First-principles data

compound, symmetry, case, functional, remark, result
C5 Ge1 Si5 Sn1, "Pm, no. 6", -, LAK, -, density of states N(E) averaged over approximately E_F ± 0.4 eV 0.067 states/eV per atom
MgCu2-type ZrFe2, -, "neutral Fe(Zr), supercell of 24 atoms", PBE, -, density of states N(E) averaged over approximately E_F ± 0.4 eV 0.892 states/eV per atom; spin polarization near the Fermi level -17.44 %; net spin magnetization integrated over the cell 29.3 μ_B; highest spin moment of any atom 2.822 μ_B
V2AlC MAX phase, -, -, r2SCAN, -, density of states N(E) averaged over approximately E_F ± 0.4 eV 0.524 states/eV per atom
alpha-MnS, "Fm-3m, no. 225", "P(S), 1 out of 16", PBE, not the ground state, density of states N(E) averaged over approximately E_F ± 0.4 eV 0.556 states/eV per atom; spin polarization near the Fermi level -13.41 %; net spin magnetization integrated over the cell 69.06 μ_B; highest spin moment of any atom 3.969 μ_B
Hf-Zr-Sn compound Hf3Zr2Sn, "Pmm2, no. 25", "Y(Zr) (site 3 of 3), 1 out of 8", PBEsol, -, density of states N(E) averaged over approximately E_F ± 0.4 eV 0.958 states/eV per atom
potarite (PdHg), -, "neutral V(Hg), supercell of 32 atoms", r2SCAN, -, density of states N(E) averaged over approximately E_F ± 0.4 eV 0.261 states/eV per atom
platinum mercury phosphide Pt5HgP, "P4/mmm, no. 123", -, r2SCAN, -, density of states N(E) averaged over approximately E_F ± 0.4 eV 0.427 states/eV per atom
SrCo2P2, I4/mmm, "neutral P-on-Co antisite, 25-atom cell", PBEsol, -, density of states N(E) averaged over approximately E_F ± 0.4 eV 0.643 states/eV per atom
Ta2WTiSi4, Pmm2, "neutral Ta vacancy (next to 6 Si, 2 Ta and 4 W), 32-atom cell", PBEsol, -, density of states N(E) averaged over approximately E_F ± 0.4 eV 0.541 states/eV per atom
TiSb2, I4/mcm, -, LDA, -, density of states N(E) averaged over approximately E_F ± 0.4 eV 0.458 states/eV per atom
HfZr5N6, C2/m, "C substituting for N (next to 6 Zr), 16.7% C", LDA (VWN), -, density of states N(E) averaged over approximately E_F ± 0.4 eV 0.302 states/eV per atom
C5 Ge1 Si4 Sn2, "P3m1, no. 156", "Bi(Si) (site 4 of 4), 6.25% Bi doping", LAK, -, density of states N(E) averaged over approximately E_F ± 0.4 eV 0.073 states/eV per atom
Fe2P, P-62m, -, PBEsol, doubtful, density of states N(E) averaged over approximately E_F ± 0.4 eV 1.011 states/eV per atom; spin polarization near the Fermi level -37.44 %
zirconium tantalum carbide ZrTa5C6, "P-3m1, no. 164", "neutral V(Ta) (site 1 of 3), supercell of 48 atoms", PBEsol, -, density of states N(E) averaged over approximately E_F ± 0.4 eV 0.268 states/eV per atom
iron nickel phosphide FeNiP, "P-62m, no. 189", "neutral Ni(Fe), supercell of 27 atoms", PBEsol, -, density of states N(E) averaged over approximately E_F ± 0.4 eV 0.584 states/eV per atom; spin polarization near the Fermi level -48.27 %; net spin magnetization integrated over the cell 8.973 μ_B; highest spin moment of any atom 1.300 μ_B
titanium niobium aluminum carbide Ti3Nb3Al2C4, "P3m1, no. 156", "Sc(Ti) (site 2 of 3), 16.7% Sc doping", PBE, -, density of states N(E) averaged over approximately E_F ± 0.4 eV 0.324 states/eV per atom
WMoTe4, Pmn21, -, PBE+D3(BJ), -, density of states N(E) averaged over approximately E_F ± 0.4 eV 0.336 states/eV per atom
cobalt iron silicide Co2FeSi, "Fm-3m, no. 225", -, LDA, doubtful, density of states N(E) averaged over approximately E_F ± 0.4 eV 0.916 states/eV per atom; spin polarization near the Fermi level -50.53 %
tungsten titanium carbide WTiC2, "P-6m2, no. 187", "neutral V(Ti), supercell of 32 atoms", r2SCAN, -, density of states N(E) averaged over approximately E_F ± 0.4 eV 0.316 states/eV per atom
Hf, "Cmcm, no. 63", -, r2SCAN, -, density of states N(E) averaged over approximately E_F ± 0.4 eV 0.745 states/eV per atom
tantalum tungsten carbide TaWC2, "Pmm2, no. 25", "neutral V(Ta), supercell of 32 atoms", LDA, -, density of states N(E) averaged over approximately E_F ± 0.4 eV 0.448 states/eV per atom
hafnium niobium telluride HfNbTe4, "P2/m, no. 10", -, rev-vdW-DF2, -, density of states N(E) averaged over approximately E_F ± 0.4 eV 0.556 states/eV per atom
HfTiN2, Pmmn, -, r2SCAN, -, density of states N(E) averaged over approximately E_F ± 0.4 eV 0.348 states/eV per atom
Ba2TaSnO6, P4/mmm, "H substituting for O (next to 2 Ta), 16.7% H", PBE, -, density of states N(E) averaged over approximately E_F ± 0.4 eV 0.206 states/eV per atom